With DFT (r2SCAN), we obtain for tetragonal HgCu2SiS4 in I-42m a specific heat capacity at constant volume cV (T = 298 K) of 0.366 J g⁻¹ K⁻¹.

Calculations on monoclinic HgMgSe2 in P2_1/m with r²SCAN+rVV10 yield a specific heat capacity at constant volume cV (T = 298 K) of 0.249 J g⁻¹ K⁻¹.

Calculations on orthorhombic AuLaO3 in Pbcm with DFT (r2SCAN) yield a specific heat capacity at constant volume cV (T = 298 K) of 0.262 J g⁻¹ K⁻¹.

Calculations on Rb3BiO3 in P213 with DFT (r2SCAN) yield a specific heat capacity at constant volume cV (T = 298 K) of 0.308 J g⁻¹ K⁻¹.

Calculations on trigonal Bi4GeTe7 in P-3m1 with r²SCAN+rVV10 yield a specific heat capacity at constant volume cV (T = 298 K) of 0.164 J g⁻¹ K⁻¹.

With r²SCAN+U, we obtain for monoclinic KFe(SO4)2·H2O in P2_1/m a specific heat capacity at constant volume cV (T = 298 K) of 0.762 J g⁻¹ K⁻¹.

Calculations on KNO3 phase IV in Pnma with DFT (r2SCAN) yield a specific heat capacity at constant volume cV (T = 298 K) of 0.831 J g⁻¹ K⁻¹.

Calculations on monoclinic BaBiO4B in C2/m with DFT (r2SCAN) yield a specific heat capacity at constant volume cV (T = 298 K) of 0.304 J g⁻¹ K⁻¹.

Calculations on orthorhombic MgBa2AsP in Cmc2_1 with r²SCAN+rVV10 yield a specific heat capacity at constant volume cV (T = 298 K) of 0.293 J g⁻¹ K⁻¹.

Calculations on CaAg2V4O12 in P4/nbm with DFT (r2SCAN) yield a specific heat capacity at constant volume cV (T = 298 K) of 0.547 J g⁻¹ K⁻¹.

Calculations on SmScO3 in Pnma with DFT (r2SCAN) yield a specific heat capacity at constant volume cV (T = 298 K) of 0.408 J g⁻¹ K⁻¹.

With r²SCAN+rVV10, we obtain for rhombohedral BiI3 a specific heat capacity at constant volume cV (T = 298 K) of 0.167 J g⁻¹ K⁻¹.